Computed values

SnZn2SiP4 (space group I-4, #82)
functional: r²SCAN+rVV10, with faces that a learned potential relaxed and DFT didn't
formation energy of a 5 nm nanoparticle from MLIP-relaxed slabs (no DFT relaxation): -0.148 eV per atom

Ba2IrO4 (space group I4/mmm), face: (0 0 1)
functional: r²SCAN+rVV10, with faces that a learned potential relaxed and DFT didn't
formation energy of a 5 nm nanoparticle from MLIP-relaxed slabs (no DFT relaxation): -2.077 eV per atom

Ni3Ta4 (space group P6/mmm, #191)
functional: r²SCAN+rVV10, with faces that a learned potential relaxed and DFT didn't
formation energy of a 5 nm nanoparticle from MLIP-relaxed slabs (no DFT relaxation): 0.104 eV per atom

Co2O5P (space group I41/amd, #141), face: (0 0 1)
functional: r²SCAN, with faces that a learned potential relaxed and DFT didn't
formation energy of a 5 nm nanoparticle from MLIP-relaxed slabs (no DFT relaxation): -1.656 eV per atom

Nb2(PO4)3 (space group R-3c), face: (1 0 4)
functional: r²SCAN+rVV10, with faces that a learned potential relaxed and DFT didn't
formation energy of a 5 nm nanoparticle from MLIP-relaxed slabs (no DFT relaxation): -2.514 eV per atom

NaInW2O8 (space group P2/c)
functional: r²SCAN, with faces that a learned potential relaxed and DFT didn't
formation energy of a 5 nm nanoparticle from MLIP-relaxed slabs (no DFT relaxation): -2.189 eV per atom

Ru2MgGd3 (space group P4/mmm, #123)
functional: r²SCAN, with faces that a learned potential relaxed and DFT didn't
formation energy of a 5 nm nanoparticle from MLIP-relaxed slabs (no DFT relaxation): -0.006 eV per atom

nickel(II) selenate (space group Cmcm, #63)
functional: r²SCAN+U, with faces that a learned potential relaxed and DFT didn't
formation energy of a 5 nm nanoparticle from MLIP-relaxed slabs (no DFT relaxation): -0.913 eV per atom

CuTiHf (space group P4/nmm, #129)
functional: r²SCAN, with faces that a learned potential relaxed and DFT didn't
formation energy of a 5 nm nanoparticle from MLIP-relaxed slabs (no DFT relaxation): 0.162 eV per atom

trigonal V6C5
functional: r²SCAN, with faces that a learned potential relaxed and DFT didn't
formation energy of a 5 nm nanoparticle from MLIP-relaxed slabs (no DFT relaxation): -0.450 eV per atom

Zr4N (space group Cmce, #64)
functional: r²SCAN, with faces that a learned potential relaxed and DFT didn't
formation energy of a 5 nm nanoparticle from MLIP-relaxed slabs (no DFT relaxation): -0.500 eV per atom

Mn2ZnSe4 (space group Fd-3m, #227)
functional: r²SCAN, with faces that a learned potential relaxed and DFT didn't
formation energy of a 5 nm nanoparticle from MLIP-relaxed slabs (no DFT relaxation): -0.675 eV per atom

SnHgAg2Te4 (space group I-42m, #121), face: (0 0 1)
functional: r²SCAN+rVV10, with faces that a learned potential relaxed and DFT didn't
formation energy of a 5 nm nanoparticle from MLIP-relaxed slabs (no DFT relaxation): -0.041 eV per atom

CZSiS (space group Pmn21, #31)
functional: r²SCAN+rVV10, with faces that a learned potential relaxed and DFT didn't
formation energy of a 5 nm nanoparticle from MLIP-relaxed slabs (no DFT relaxation): -0.596 eV per atom

Cr3Mn2O12 (space group P21/c, #14)
functional: r²SCAN+U, with faces that a learned potential relaxed and DFT didn't
formation energy of a 5 nm nanoparticle from MLIP-relaxed slabs (no DFT relaxation): -1.666 eV per atom